{"formula": "Zr2V2C3Si", "sg": "#44", "xc": "r2SCAN", "volume [Å³/atom]": 13}
{"formula": "MgHgZn2Te4", "sg": "#8", "xc": "PBEsol", "hole mass (harmonic mean over directions) [m_e]": 0.165, "shear modulus (Hill average) [GPa]": 16.66, "Young's modulus (Hill average) [GPa]": 44.34, "Poisson's ratio (Hill average)": 0.330, "longitudinal speed of sound in a polycrystal [km/s]": 3.357, "transverse speed of sound in a polycrystal [km/s]": 1.690}
{"formula": "Mg6Ir2Cu", "sg": "#164", "xc": "PBEsol", "lowest optical phonon at the zone centre (negative if imaginary) [cm⁻¹]": 50.92}
{"formula": "Pt2MgGa", "sg": "P4/mmm", "case": "on the lattice of Pt2AgGa", "xc": "r2SCAN", "phonon-limited resistivity at 300 K [μΩ cm]": 6}
{"formula": "bcc SF6", "sg": "#229", "case": "at 4 GPa", "xc": "LDA", "calculated smallest direct gap [eV]": 6.364}
{"formula": "MgHfIrGa", "sg": "F-43m", "xc": "PBEsol", "lowest optical phonon at the zone centre (negative if imaginary) [cm⁻¹]": 97.43}
{"formula": "K2VMnF6", "sg": "#225", "xc": "PBEsol+U", "shear modulus (Hill average) [GPa]": 31.03, "Young's modulus (Hill average) [GPa]": 80.94, "elastic constant C11 [GPa]": 137.0, "elastic constant C12 [GPa]": 34.94, "elastic constant C44 [GPa]": 21.97, "largest spin moment on one atom [μB]": 4.410}
{"formula": "AgHgBiF6", "sg": "P3", "xc": "DD-RSH-CAM", "calculated smallest direct gap [eV]": 6.088}